LC-ωPBE-D3(BJ)/SMD//B3LYP-D4 run on Ge-H bond cleavage in GeH2(SiH3)-H (a cluster model of SiGe) by F⁻ in aqueous solution, microsolvated by 3 additional H2O, c(etchant) = 1 mol/L, direct path without an adduct (remark: this method missed its lab check; the change with temperature is unreliable; ωB97M-V's barriers for Ge and SiGe are far above those from measured etch rates) finished: log10 k (Eyring, per bond, k in s⁻¹, 80 °C, 1 M etchant) = -16.2